Calculated properties

We ran PBEsol on In2O3: In2O3 with 1 N and 2 Sn added, and 2 In removed, in charge state +1, structure e17b5b and found that its E$_{rel}$ (start = 0) is -0.22 eV.
We ran r²SCAN+rVV10 on monoclinic O$_9$Si$_4$Tl$_2$ (space group C2) and found that its theoretical density is 4.68 g cm⁻³, its signed distance to the hull of all other phases (positive above) is 40 meV/atom and its cohesive energy (E$_{coh}$) is 5.89 eV/atom.
When an In$_\text{Sn}$ center in trigonal I$_6$SnTh (space group P-31c) is calculated with the study of a defect (r²SCAN+rVV10, against HSE06's band edges, with one trapped carrier's self-interaction removed), the classical capture barrier height in the configuration coordinate diagram is 0.42 eV, the defect formation energy at mid-gap under the most favorable growth conditions is 0.11 eV and the peak emission energy E$_{em}$ is 0.89 eV.
When α-Zn2V2O7 (space group C2/c) is calculated with r²SCAN, the total magnetic moment per atom is 0.00 μB per atom.